At the PBEsol level, PtCu5(010) [Cmmm] (16.1 Å film) (remark: doubtful: the k-mesh, or the interpolation on it, may be too coarse) shows a density of states N(E) averaged over approximately EF ± 0.2 eV of 0.362 states/eV per atom.

According to LDA, W2B(101) [I4/mcm] (5.4 Å film) has a density of states N(E) averaged over approximately EF ± 0.2 eV of 0.738 states/eV per atom.

At the r2SCAN level, the (110) surface of B2 LuAu [Pm-3m] (10.0 Å film) shows a density of states N(E) averaged over approximately EF ± 0.2 eV of 0.687 states/eV per atom.

According to PBEsol, MnNi4 [I4/mmm] (remark: doubtful) has a density of states N(E) averaged over approximately EF ± 0.2 eV of 1.776 states/eV per atom.